| compound | symmetry | functional | shortest Cu-P distance [Å] | shortest P-P distance [Å] |
|---|---|---|---|---|
| CuP₁₀ | P1̄, #2 | rev-vdW-DF2 | 2.252 | 2.175 |